bare a-Al<sub>2</sub>O<sub>3</sub> surface, C atom (bonded to 2 O and C) of intact adsorbed acetic acid, adsorbate coverage of 0.90 per nm² / HSE06 ΔSCF on r²SCAN+rVV10 geometries (remark: one small patch, and a learned potential made the glass; at best metastable, as a reacted form is lower; less sure, as electrons probably drifted into a level that the hole pulls down) / C 1s binding energy (referenced to the vacuum level of the adsorbate-free surface, calibrated to one measured line) 296.19 eV
α-cristobalite SiO2(101) with 4.9 single silanols per nm², C atom (in C5H14OSbSiTe; bonded to 3 H and Si; one of 3 alike) of the adsorbed product of the step O-Sb(OEt)2* + Te(SiMe3)2 → O-Sb(OEt)(Te(SiMe3))* + SiMe3(OEt) (earlier: Sb(OEt)3 binds at O-H and loses OEt as EtOH), coverage 0.61 per nm² / r²SCAN ΔSCF on r²SCAN+rVV10 geometries (remark: its lab check passed, but had no case like this; the product may have lower forms; less sure, as electrons probably drifted into a level that the hole pulls down) / C 1s binding energy (referenced to the vacuum level of the adsorbate-free surface, calibrated to one measured line) 289.74 eV
pristine Cu(100), C atom (in C5MoO5; bonded to O and Mo, and to Cu of the surface; one of 4 alike) of reacted Mo(CO)6 (split into C5MoO5 (on Cu) and CO (on Cu)), adsorbate coverage of 0.99 per nm² / PBEsol ΔSCF on r²SCAN+rVV10 geometries (remark: its lab check passed, but had no case like this; other products may be lower) / BE(C 1s) relative to the Fermi edge with single-line experimental calibration 286.03 eV
hydroxylated (-111) facet of m-HfO<sub>2</sub> bearing 2.3 terminal and 2.3 bridging OH groups plus 2.3 adsorbed H<sub>2</sub>O per nm², C atom (in C2H6Ga; bonded to 3 H and Ga; one of 2 alike) of the adsorbed product of the step O-H* + GaMe3 → O-GaMe2* + CH4, adsorbate coverage of 0.76 per nm² / r²SCAN ΔSCF on r²SCAN+rVV10 geometries (remark: its lab check passed, but had no case like this; the product may have lower forms) / C 1s binding energy (referenced to the vacuum level of the adsorbate-free surface, calibrated to one measured line) 288.63 eV